First-principles data

Pt₅SnP (P4/mmm, tetragonal); vdW-DF3-opt1; E_f -0.38 eV/atom
Ca₃Sc₂Os (P4/mmm, tetragonal); WC (remark: doubtful: it includes the strain energy of another functional's geometry); E_f -0.08 eV/atom
Ta₄CN₃ (Cmm2, orthorhombic); revTPSS (remark: doubtful: it includes the strain energy of another functional's geometry); E_f -1.02 eV/atom
InAl₄P₄Sb (R3m, rhombohedral); DFT-LDA; E_f -0.43 eV/atom